DFT results

crystal  space group  functional  total magnetic moment per atom [Bohr magnetons per atom]
CuGaO2  P3m1  LDA+U  0.0
VKAg$_2$F$_6$  Fm$\bar{3}$m, #225  DFT (PBEsol)  0.2